{"compound": "AgAuBr6Rb2", "space_group": "I4/mmm", "system": "Au-197 Mossbauer data", "method": "r2SCAN+rVV10", "gold quadrupole splitting Δ [mm/s]": -0.30, "main component Vzz of the EFG tensor at Au [×10²¹ V/m²]": -2.80, "gold electric field gradient (EFG) asymmetry parameter": 0.00}
{"compound": "TeSeO4", "space_group": "Cc", "system": "neutral Se vacancy, Se-rich", "method": "r²SCAN", "unrelaxed E_form [eV]": 8.13, "net magnetic moment change Δμ [μB]": 2}
{"compound": "WRh3Ir2", "space_group": "Pmmn", "method": "r²SCAN", "main component Vzz of the EFG tensor at Ir [×10²¹ V/m²]": 9.87, "iridium electric field gradient (EFG) asymmetry parameter": 0.22, "Ir quadrupolar coupling magnitude [MHz]": 195, "maximum iridium nuclear quadrupole resonance (NQR) frequency [MHz]": 98.2}
{"compound": "InS", "space_group": "R-3m", "method": "r2SCAN+SOC", "c-axis Seebeck coefficient αc (undoped, T = 600 K) [uV/K]": 25}
{"compound": "monoclinic O2Zr", "space_group": "P2_1/c", "system": "Cl-for-O substitution neighboring a Sr-for-Zr substitution (Cl_O–Sr_Zr)", "method": "PBE0", "(4+/3+) transition level above the valence band [eV]": 0.72, "(−/2−) double acceptor level above the valence band [eV]": 5.47}
{"compound": "FO2V", "space_group": "Pnma", "method": "r2SCAN+rVV10", "RMS atomic displacement (F, a axis, 298 K) [Å]": 0.096, "rms displacement of F along the b axis at 298 K [Å]": 0.131, "root-mean-square displacement of fluorine along the c axis at 298 K [Å]": 0.133}
{"compound": "Fr2CoCl6", "space_group": "Fm-3m", "method": "r2SCAN+U+rVV10", "main component Vzz of the EFG tensor at Cl [×10²¹ V/m²]": 24.7, "chlorine electric field gradient (EFG) asymmetry parameter": 0.07, "Cl quadrupolar coupling magnitude [MHz]": 48.8, "maximum chlorine nuclear quadrupole resonance (NQR) frequency [MHz]": 24.4}
{"compound": "FeIr3La2P4", "space_group": "P-4m2", "method": "r2SCAN+SOC", "MCA constant [MJ/m³]": 0.27, "anisotropy energy E_ani [meV per magnetic atom]": 0.29}
{"compound": "CrTa14Ti", "space_group": "Cmmm", "method": "r2SCAN+SOC", "orbital moment of Ti for a-axis magnetisation [μB]": -0.099, "Ti orbital moment for magnetization along the b axis [μB]": -0.090}
{"compound": "Cs2O5Os", "space_group": "Fmm2", "method": "r2SCAN+rVV10", "Os quadrupolar coupling magnitude [MHz]": 871, "maximum osmium nuclear quadrupole resonance (NQR) frequency [MHz]": 461}
{"compound": "MoO4Tl2", "space_group": "C2", "method": "r²SCAN", "single-axis rms displacement u_rms (Tl, 0 K) [Å]": 0.048, "single-axis rms displacement u_rms (Mo, 0 K) [Å]": 0.044, "single-axis rms displacement u_rms (O, 0 K) [Å]": 0.080}
{"compound": "Br7Cs2Ge2Rb", "space_group": "C2/m", "system": "As-for-Ge substitution (As_Ge)", "method": "HSE06", "remark": "further charges may be stable", "(+/−) transition level above the valence band [eV]": 0.96, "(+/−) transition level below the conduction band [eV]": 0.81}
{"compound": "AuCs3S2", "space_group": "R-3c", "system": "Au-197 Mossbauer data", "method": "r2SCAN+rVV10", "gold quadrupole splitting Δ [mm/s]": -6.45, "main component Vzz of the EFG tensor at Au [×10²¹ V/m²]": -60.8, "gold electric field gradient (EFG) asymmetry parameter": 0.00}
{"compound": "alpha-Cu2P2O7", "space_group": "C2/c", "system": "at 300 K", "method": "r²SCAN", "v_median of heat carriers along the axis of smallest κ [km s⁻¹]": 1.7, "median relaxation time of heat-carrying phonons along the lowest-κ direction [ps]": 6.5}
{"compound": "LaIr3Ga2", "space_group": "P6/mmm", "method": "r²SCAN", "main component Vzz of the EFG tensor at Ir [×10²¹ V/m²]": -16.0, "iridium electric field gradient (EFG) asymmetry parameter": 0.87}
{"compound": "Au2Bi on InGaAs2(001)", "method": "r2SCAN with HSE06 band edges", "remark": "this method failed its lab check", "ΦBn [eV]": 0.08, "ΦBp [eV]": 0.44}
{"compound": "Rb2NaCrI6", "space_group": "C2/m", "method": "r2SCAN+U+rVV10", "Cr spin moment magnitude (with SOC) [μB]": 3.24}
{"compound": "La2Ni3AuSi4", "space_group": "P-4m2", "method": "r²SCAN", "Au quadrupolar coupling magnitude [MHz]": 102, "maximum gold nuclear quadrupole resonance (NQR) frequency [MHz]": 50.9}
{"compound": "Au2O3Rb8", "space_group": "C2/m", "system": "Au-197 Mossbauer data", "method": "r2SCAN+rVV10", "gold quadrupole splitting Δ [mm/s]": 0.29, "main component Vzz of the EFG tensor at Au [×10²¹ V/m²]": 2.61, "gold electric field gradient (EFG) asymmetry parameter": 0.48}
{"compound": "PKU-5 (Al4B6O15)", "system": "interstitial B", "method": "HSE06", "remark": "further charges may be stable", "(3+/+) transition level above the valence band [eV]": 2.78, "(+/0) donor level above the valence band [eV]": 3.82, "donor ionization energy (+/0) [eV]": 3.94}
{"compound": "C3N6Y2", "space_group": "C2/m", "system": "Cu interstitial (Cu_i), under the most favorable growth conditions for the defect", "method": "r2SCAN with HSE06 band edges", "formation energy (charge +3, Fermi level at VBM) [eV]": -0.13}
{"compound": "B4HoMo", "space_group": "Pbam", "system": "B monovacancy (V_B), 4h site at (0.21, 0.81, 0.5)", "method": "DD-RSH-CAM", "remark": "4f levels left out", "(+/0) donor level above the valence band [eV]": 0.13, "donor ionization energy (+/0) [eV]": 0.24}
{"compound": "FePd5Pt6", "space_group": "Cmmm", "method": "r2SCAN+SOC", "orbital moment per Fe atom (M ∥ c) [μB]": 0.075, "orbital moment of Fe for a-axis magnetisation [μB]": 0.078}
{"compound": "AuCu3Ga4La2", "space_group": "P-4m2", "system": "Au-197 Mossbauer data", "method": "r²SCAN", "gold quadrupole splitting Δ [mm/s]": -0.59, "main component Vzz of the EFG tensor at Au [×10²¹ V/m²]": -5.59, "gold electric field gradient (EFG) asymmetry parameter": 0.00}
{"compound": "AlBFe", "space_group": "Pmma", "method": "r²SCAN", "elastic stiffness C12 [GPa]": 108, "elastic stiffness C22 [GPa]": 244}
{"compound": "BaScPd", "space_group": "P4/nmm", "method": "r²SCAN", "plasma frequency [eV]": 1.81, "r.m.s. Fermi speed [×10⁵ m/s]": 2.67, "product of resistivity and mean free path [×10⁻¹⁶ Ω m²]": 44.0, "ωp,min [eV]": 1.07, "largest principal value of ωp [eV]": 2.08, "ρλ along the most favorable axis [×10⁻¹⁶ Ω m²]": 34.7}
{"compound": "B2Co2RhY", "space_group": "Cmmm", "method": "r2SCAN+SOC", "MCA constant [MJ/m³]": 0.17, "anisotropy energy E_ani [meV per magnetic atom]": 0.037}
{"compound": "AgFeSc3", "space_group": "P2_1/m", "method": "r2SCAN+SOC", "MCA constant [MJ/m³]": 0.10, "anisotropy energy E_ani [meV per magnetic atom]": 0.066}
{"compound": "Ga3Mn2Nb3", "space_group": "Immm", "method": "r2SCAN+SOC", "Mn orbital moment for magnetization along the b axis [μB]": 0.013, "orbital moment of Mn for a-axis magnetisation [μB]": 0.010}
{"compound": "K3UV2Se6", "space_group": "C2/m", "method": "r2SCAN+rVV10 shifted to the HSE06 gap", "real part of the complex refractive index at 589 nm": 1.52}
{"compound": "amorphous Ni–B alloy (63 at.% Ni and 37 at.% B)", "method": "r²SCAN", "remark": "a learned potential made the glass", "Young's modulus E [GPa]": 159.680}
{"compound": "NbP(001)/AlSb(110) junction", "method": "r2SCAN+rVV10", "remark": "this method failed a lab check: work of separation", "work of interfacial separation [J m⁻²]": 1.00}